Co adatom on free-standing graphene with a divacancy having 4 edge C atoms substituted by O by rev-vdW-DF2 on r2SCAN+rVV10 geometries (remark: the same calculation in r2SCAN+rVV10 missed its lab check) -> binding energy (at its deepest site, against the free atom, positive if bound) 1.72 eV, energy relative to an adatom on the pristine sheet (at its deepest site) -0.94 eV
gas-phase dissociative ionization e⁻ + Ru(PhEt)(chd) → Ru(PhEt)⁺ + chd + 2 e⁻, PhEt: ethylbenzene, chd: 1,3-cyclohexadiene by ωB97M-V//ωB97X-D3(BJ) (remark: not checked against measurements) -> thermochemical threshold energy at 0 K 9.43 eV
gas-phase reaction CH3 → CH2 + H by a collision-limit estimate on ωB97M-V//PBE0-D3(BJ) (remark: not checked against measurements) -> log10 of an upper bound on the high-pressure rate constant in s⁻¹ (200 °C) -34.4, log10 of an upper bound on the high-pressure rate constant in s⁻¹ (300 °C) -25.4, log10 of an upper bound on the high-pressure rate constant in s⁻¹ (400 °C) -19.1
thermal ALD of Rh on Rh(111) from Rh(cod)Cp, then NH3, doses: 10 Pa for 2 s then 100 Pa for 10 s, with 5 s purges, cod: 1,5-cyclooctadiene by a mean-field microkinetic model on rev-vdW-DF2 (worse than guessing on published processes) (remark: this model missed its lab check; the model has no sink for the precursor's carbon, so any that stays limits growth; rests on which adsorbates are assumed to crowd each other; the precursor may go on decomposing, so the real window may end far lower; the film may be impure) -> lowest temperature of the ALD window (scanned from 50 to 400 °C) 400 °C
gas-phase reaction V(NEt2)4 → VH(NEt2)3 + EtN=CHMe by r2SCAN-D4//PBE0-D3(BJ) (remark: not checked against measurements) -> activation enthalpy at 298 K (one step) 194.3 kJ/mol
the gas-phase dissociative ionization e⁻ + AlH(NEt2) → Al(NEt2)⁺ + H + 2 e⁻ by CCSD(T)//ωB97X-D3(BJ) (remark: not checked against measurements) -> thermochemical threshold energy at 0 K 9.46 eV
gas-phase dissociation NEt3⁺ → CH3CH2N(CH2CH2)CH2CH3⁺ (rearranged) + H, parent molecule: triethylamine by ωB97M-V//ωB97X-D3(BJ) (remark: not checked against measurements) -> dissociation energy at 0 K 1.32 eV
NH₂-terminated AlN(0001) with NH₃ replacing NH₂ on one in four of the top Al atoms, C atom (bonded to H, O and 2 C) of intact adsorbed AlMe2(OiPr), coverage 1.00 per nm² by PBEsol ΔSCF on r2SCAN+rVV10 geometries (remark: not checked against measurements; the slab has an unscreened polarization field) -> core-level C 1s binding-energy shift (relative to C bonded to H, O and 2 C in gaseous AlMe2(OiPr)) -1.55 eV